DFT results

We ran r2SCAN on B2 IrAl (space group Pm-3m) (remark: doubtful) and found that its DOS near EF (about ±0.2 eV) is 0.207 states/eV per atom and its average Fermi velocity is 4.198 10⁵ m/s.

We ran PBE+D3(BJ) on chromium vanadium sulfide (CrVS4) (space group P-6m2, hexagonal) ((0001) in-plane biaxial strain of +1.5%) and found that its DOS near EF (about ±0.2 eV) is 0.344 states/eV per atom, its spin polarisation in the vicinity of the Fermi level is -31.68 %, its maximum site-projected spin moment is 0.632 μB, its elastic strain energy is 4.618 meV atom⁻¹ and its ⟨σ∥⟩ (tension positive) is 3.352 GPa.

We ran AM05 on BP (space group P-6m2, hexagonal) (relaxed from the WC structure type) and found that its DOS near EF (about ±0.2 eV) is 0.294 states/eV per atom and its average Fermi velocity is 15.32 10⁵ m/s.

When Zn3Pt3Si2 (space group Pmmm) is calculated with PBE, the DOS near EF (about ±0.2 eV) is 0.306 states/eV per atom.

We ran WC on NaAu4Bi2 intermetallic (space group R-3m, rhombohedral) and found that its DOS near EF (about ±0.2 eV) is 0.284 states/eV per atom.

When Ag2CuSn intermetallic (space group Pmn21, orthorhombic) ((001) in-plane biaxial strain of -2.4%) is calculated with PBEsol, the DOS near EF (about ±0.2 eV) is 0.258 states/eV per atom, the elastic strain energy is 7.278 meV atom⁻¹ and the ⟨σ∥⟩ (tension positive) is -2.287 GPa.

When CdISbSn (space group Pmmn, orthorhombic) is calculated with PBE+D3(BJ), the DOS near EF (about ±0.2 eV) is 0.364 states/eV per atom.

When TaWCo6 intermetallic (space group P4/mmm, tetragonal) (uniaxial [110] strain of -2.4%) is calculated with PBE, the DOS near EF (about ±0.2 eV) is 0.911 states/eV per atom, the spin polarisation in the vicinity of the Fermi level is 9.24 %, the maximum site-projected spin moment is 0.198 μB, the elastic strain energy is 9.032 meV atom⁻¹ and the σ (uniaxial, tension positive) is -10.33 GPa.

We ran PBE on C15 Cr2Ta and found that its DOS near EF (about ±0.2 eV) is 0.972 states/eV per atom.

When GaB4N3Sb2 (space group R3m) is calculated with PBE, the DOS near EF (about ±0.2 eV) is 0.206 states/eV per atom.

We ran LDA on D03 Fe3Ga (space group Fm-3m) and found that its DOS near EF (about ±0.2 eV) is 0.946 states/eV per atom, its average Fermi velocity is 2.616 10⁵ m/s, its spin polarisation in the vicinity of the Fermi level is -46.78 % and its maximum site-projected spin moment is 2.465 μB. As measured, Fe3Ga (Fm-3m) has an ordered moment of 2.18 μB (for Fe, 298 K, site D).

When CGeHf2 (space group Imm2, orthorhombic) is calculated with LAK, the DOS near EF (about ±0.2 eV) is 0.652 states/eV per atom and the average Fermi velocity is 3.464 10⁵ m/s.